Computed values

Calculations on TlFeVS4 [I222] with GGA-PBEsol yield a density of 4.47 g/cm³.

Calculations on Ho2Cu2GaSi [#156] with r²SCAN yield a phonon-limited resistivity at 300 K along the best direction in r2SCAN of 40.09 μΩ cm, a ratio of the highest to the lowest resistivity by direction in r2SCAN of 2, a phonon-limited resistivity at 77 K by Ziman's formula of 9.64 μΩ cm, a rise of the phonon-limited resistivity with temperature at 300 K in r2SCAN of 0.349 % per K, a Drude lifetime of the electrons at 300 K in r2SCAN of 8.8 fs and a plasma energy in r2SCAN of 3.40 eV.